Compound; Case; Method; Remark; Result
bare monoclinic WO3(001); reaction SiMe3(NMe2) → SiMe3* + NMe2* (dissociative adsorption), 1.08 nm² cell; RPBE//r2SCAN+rVV10; "not checked against measurements; a structure isn't fully relaxed"; energy of reaction, from isolated reactants to product 1.45 eV
reaction Ta((CH3)3CN)(NH)* → Ta((CH3)3CNH)N* on N-terminated ε-TaN(10-11); -; r2SCAN+rVV10//rev-vdW-DF2; this method puts whole depositions too far uphill; surface reaction energy ΔE, each adsorbate in its own cell 0.07 eV